Computed values

At the MACE-MPA-0 (machine-learned potential) level, KLaO6Ti2 (P4/mmm) shows a formation energy per atom of -3.20 eV per atom.

According to DFT (PBEsol), rutile SnO2 (P42/mnm) has an a of 4.762 Å, a cell length c of 3.206 Å, a theoretical density of 6.885 g/cm^3, an average nearest-neighbour interatomic distance of 2.062 Å and an average distance between Sn and its 6 nearest neighbours of 2.065 Å. In experiments on it, a = 4.74 Å and the density is 7 g/cm³ (288 to 298 K).

At the PET-MAD-S 1.6 (machine-learned potential) level, TiSiGe2 (P-4m2) shows an average volume per atom of 23.2 Å3/atom.

At the SevenNet-l3i5 (machine-learned potential) level, a sheet of WSeTe (remark: doubtful: it includes the strain energy of another functional's geometry) shows a formation energy per atom of -0.31 eV per atom.

At the SCAN level, a sheet of SnZnSe2 (two layers, parallel, Se over Se) (remark: doubtful) shows an EA of 5.80 eV.

At the GFN1-xTB (tight binding) level, CdPb3Se2Te2 (Cm) ((1,1) superlattice) shows a shear modulus (VRH average) of 27.73 GPa, a Young's modulus (Voigt–Reuss–Hill average) of 73.73 GPa, a maximum zone-centre phonon frequency ω_max of the modelled cell of 164.0 cm-1, a Poisson's ratio (Hill) of 0.330, a longitudinal acoustic velocity (polycrystalline average) of 3.556 km/s and a polycrystalline transverse sound velocity of 1.792 km/s.

At the DFT (r2SCAN) level, IrNiPtCu3 (P3m1) (2 + 2 superlattice) shows a magnetic moment per atom of 0.24 μB/atom.

At the DFT (r2SCAN) level, Cd2Pb2SSe2Te (Pc) ((2,2) superlattice) shows a formation energy per atom of -0.60 eV per atom.

According to DFT (PBEsol), AgF4Y (R-3m) has a hole effective mass (harmonic mean over directions) of 3.637 m0.

At the DFT (LDA) level, a two-dimensional (2D) nanosheet of SSeSn (bilayer, 180° twist, Se on top of Se) shows a calculated band gap Eg of 0.69 eV.

According to DFT (PBE), AlInN6Y4 (Pmmn) ((2,2) superlattice) has a me* of 0.34 m0.

According to DFT (PBE), Ti2TaVMo2 (Pmma) (2 + 2 superlattice) (remark: doubtful: it includes the strain energy of another functional's geometry) has a formation energy per atom of 0.10 eV per atom.

According to r2SCAN+rVV10, a two-dimensional (2D) nanosheet of Br2Pb (parallel bilayer, Br-on-Pb stacking) has a valence band maximum below the vacuum level of 7.25 eV.

According to DFT (PBEsol), Li2Ag4SnGe (P4/mmm) (1 + 1 superlattice) has a mean density of states in a window of roughly ±0.4 eV centred on EF of 0.230 states/eV per atom.

At the DFT (PBEsol) level, C2Hf3N2Zr (Pm) shows an average volume per atom of 11.9 Å3/atom.

At the rev-vdW-DF2 level, a two-dimensional (2D) nanosheet of MoTe2 (bilayer, one layer rotated by 180°, Te at the hollow site) shows an a of 3.534 Å, an average nearest-neighbour interatomic distance of 2.730 Å and a separation of the outermost nuclei along the surface normal of 10.85 Å.

According to revPBE+D3(BJ), GaAlSb2 (P3m1) has an average volume per atom of 28.4 Å3/atom.

According to MACE-MPA-0 (machine-learned potential), Au3Ir4Pd3 (Pmmm) ((1,1) superlattice) has a shear modulus (VRH average) of 69.29 GPa and a Young's modulus (Voigt–Reuss–Hill average) of 187.1 GPa.

At the SevenNet-0 (machine-learned potential) level, Li2MgAg (Pmmm) (3 + 3 superlattice) shows a compression modulus of 30 GPa.

According to DFT (PBEsol), CoCuIn (P3m1) has a magnetic moment per atom of 0.48 μB/atom.

At the DFT (LDA) level, Ge2MoSi2W (P4mm) ((2,2) superlattice) shows a formation energy per atom of -0.30 eV per atom.

At the DFT (PBE) level, Al2AsIn2PSb2 (Pmm2) ((2,2) superlattice) (remark: doubtful: the gap is so narrow that the bands may be crossed or inverted) shows a calculated band gap Eg of 0.11 eV.

According to DFT (PBEsol), AuPt (Cmme) ((2,2) superlattice) has a theoretical density of 20.20 g/cm^3, an average nearest-neighbour interatomic distance of 2.750 Å, an a of 2.775 Å, a length of lattice vector b of 4.803 Å, a cell length c of 9.670 Å and an average distance between Au and its 10 nearest neighbours of 2.792 Å.

According to DFT (PBEsol), CoCr2Rh (Fm-3m) has a magnetic moment per atom of 1.47 μB/atom.

At the PET-OMAD-S+D3(BJ) (machine-learned potential) level, a two-dimensional (2D) nanosheet of InSe (2L, θ = 180°, Se atop In) shows an adhesion energy between the two layers of 0.484 J m-2.

At the PBE+D3(BJ) level, a sheet of InGaSe2 (two layers, parallel, Se over Se) shows a calculated minimum vertical band gap of 1.279 eV.

At the PET-MAD-S 1.6 (machine-learned potential) level, AlGaNP (Pm) ((1,1) superlattice) shows an average volume per atom of 15.2 Å3/atom.

According to PBE+D3(BJ), a two-dimensional (2D) nanosheet of CSSiSn (remark: doubtful) has a valence band maximum below the vacuum level of 4.34 eV.

According to SevenNet-0 (machine-learned potential), defect chalcopyrite Al2CdS4 (I-4) has a formation energy per atom of -0.99 eV per atom.

According to HSE06@PBE, a two-dimensional (2D) nanosheet of CaCl2 (bilayer, 0° twist, Cl atop Cl) has a calculated band gap Eg of 7.27 eV.

According to MACE-MPA-0 (machine-learned potential), LaYH2O4 (Pm) (1 + 1 superlattice) has an average volume per atom of 12.5 Å3/atom.

At the vdW-DF level, a two-dimensional (2D) nanosheet of SeTeV (2L, θ = 180°, Se atop V) shows a magnetic moment per atom of 0.29 μB/atom.